Computed values

| compound | symmetry | case | theory | remark | phononic thermal conductivity at 300 K with 1 × 10¹⁷ defects per cubic centimeter [W m-1 K-1] | phonon thermal conductivity at 300 K and a defect density of 1 × 10¹⁸ cm⁻³ [W m-1 K-1] | phonon thermal conductivity at 300 K and a defect density of 1 × 10¹⁹ cm⁻³ [W m-1 K-1] | κ_latt(300 K) at a defect concentration of 1×10²⁰ cm⁻³ [W m-1 K-1] | κL at 300 K with 1 × 10²¹ defects/cm³ [W m-1 K-1] |
|---|---|---|---|---|---|---|---|---|---|
| 4H-SiC | P63mc | Mg on Si's site, 4H polytype, quasi-cubic (k) Si site, charge -2, no free-carrier scattering, averaged over directions | HSE06 (partly with r²SCAN force constants) + T-matrix and Boltzmann transport | the same calculation in r2SCAN missed its lab check on dopants that give free carriers; the defect's scattering is probably a little low | 471 | 467 | 437 | 320 | 160 |